Li3Cr2TiO6 [P-1] | r²SCAN+U | theoretical VBM–CBM gap 1.3 eV
Ba₃LuB₉O₁₈ [P6₃/m] | HSE06 | theoretical VBM–CBM gap 7.2 eV
K₃Ac₂ScS₆ [C2/m] | HSE06 | theoretical VBM–CBM gap 3.4 eV
CaLaAg₄ [F-43m] | r2SCAN | theoretical VBM–CBM gap 0.0 eV
Cs2KMn3F12 [C2/c] | HSE06 | theoretical VBM–CBM gap 3.7 eV
Y3In3ZrSe8 [R-3m] | HSE06 | theoretical VBM–CBM gap 0.5 eV
Ba₃Sn₂P₄ [C2/c] | HSE06 | theoretical VBM–CBM gap 0.4 eV
GeSbSe [C2/m] | r²SCAN+rVV10 | theoretical VBM–CBM gap 0.2 eV